Compound	Symmetry	Theory	Result
monoclinic KTlMn2Cl6	No. 15	hybrid DFT (HSE06)	sizes of the largest moments within atomic spheres (Mn) 4.33 μB
trigonal NiIr2O6	No. 150	hybrid DFT (HSE06)	sizes of the largest moments within atomic spheres (Ni) 1.45 μB; sizes of the largest moments within atomic spheres (Ir) 0.70 μB; sizes of the largest moments within atomic spheres (O) 0.25 μB
monoclinic Cs2Cu3FeF12	No. 12	hybrid DFT (HSE06)	sizes of the largest moments within atomic spheres (Fe) 4.07 μB; sizes of the largest moments within atomic spheres (Cu) 1.07 μB; sizes of the largest moments within atomic spheres (F) 0.13 μB
hexagonal Ba3Fe2RhO9	No. 186	hybrid DFT (HSE06)	sizes of the largest moments within atomic spheres (Fe) 3.90 μB; sizes of the largest moments within atomic spheres (Rh) 1.26 μB; sizes of the largest moments within atomic spheres (O) 0.30 μB